DFT results

formula, space group, theory, result
CsHgAuSe2, Cmme, r2SCAN+rVV10, Hg NQCC (absolute value) 57.9 MHz; position of the highest-frequency peak in the mercury NQR spectrum 29.3 MHz; electric field gradient (EFG) Vzz at gold nuclei -48.5 ×10²¹ V/m²; ηQ(Au) 0.37; Au NQCC (absolute value) 642 MHz; position of the highest-frequency peak in the gold NQR spectrum 328 MHz
Cs2PdIrO6, P-3m1, r2SCAN, Ir NQCC (absolute value) 48.2 MHz; position of the highest-frequency peak in the iridium NQR spectrum 24.1 MHz